Simulation summary

Calculations on the band of the bend of H bonded to two Si (one mode per cell) at the reacting site after the step SiH2Cl* → SiH* + HCl(g) (at two bonded surface atoms (Si-SiH2Cl and Si-H)) on Si(110) with adsorbed H covering the rest of the surface (1.3 nm² cell) with rev-vdW-DF2 (remark: the product may have lower forms) yield a harmonic frequency of 650 cm⁻¹. Calculations on As on Si's site next to F on O's site in α-quartz SiO2 (P3221) (charge 0, C1 symmetry, local vibrational mode: the only one, mainly a stretch of Si-F, in a phonon gap) with HSE06 at r2SCAN's lattice (remark: its lab check passed, but had no case like this) yield a harmonic vibrational frequency of 961 cm⁻¹.